First-principles data

Task: estimate the derived from HSE06, and from the study of doping limits (r2SCAN, against HSE06's band edges) result for AgHgVO₄ (Pnma).
Answer: span between the two doping limits 0.55 eV

Task: estimate the derived from HSE06, and from the study of doping limits (r2SCAN, against HSE06's band edges) result for NaSbO₂ (C2/c).
Answer: span between the two doping limits 1.23 eV

Q: What does derived from HSE06, and from the study of doping limits (r2SCAN, against HSE06's band edges) give for LiMg₃Ga₃Te₈ (Pc)?
A: The span between the two doping limits is 0.70 eV.

Q: What does derived from HSE06, and from the study of doping limits (r2SCAN, against HSE06's band edges) give for Na₃Y₄AgSe₆S₂ (R-3m)?
A: The span between the two doping limits is 0.50 eV.

Task: estimate the derived from HSE06, and from the study of doping limits (r2SCAN, against HSE06's band edges) result for TlLaO₃ (P6₃cm).
Answer: span between the two doping limits 1.94 eV

Q: What does derived from HSE06, and from the study of doping limits (r2SCAN+rVV10, against HSE06's band edges) give for KMg₂Al₂SbTe₄ (C2)?
A: The span between the two doping limits is 0.72 eV.

Q: What does derived from HSE06, and from the study of doping limits (r2SCAN+rVV10, against HSE06's band edges) give for Li₂ZnSe₂ (Pmn2₁)?
A: The span between the two doping limits is 1.58 eV.

Q: What does derived from HSE06, and from the study of doping limits (r2SCAN, against HSE06's band edges) give for ZnAl2GeP4 (I-4)?
A: The span between the two doping limits is 1.02 eV.

Task: estimate the derived from HSE06, and from the study of doping limits (r2SCAN, against HSE06's band edges) result for Zn3Ga10Ge3P16 (P-43n).
Answer: span between the two doping limits 1.15 eV

Task: estimate the derived from HSE06, and from the study of doping limits (r2SCAN+rVV10, against HSE06's band edges) result for ZnIn₁₀Al₈SiP₂₀ (P1).
Answer: span between the two doping limits 0.49 eV

Q: What does derived from HSE06, and from the study of doping limits (r2SCAN+rVV10, against HSE06's band edges) give for Ga₃AsS₃ (Cmc2₁)?
A: The span between the two doping limits is 1.48 eV.

Task: estimate the derived from HSE06, and from the study of doping limits (r2SCAN, against HSE06's band edges) result for Mg3BeGa8Te16 (P-4).
Answer: span between the two doping limits 0.48 eV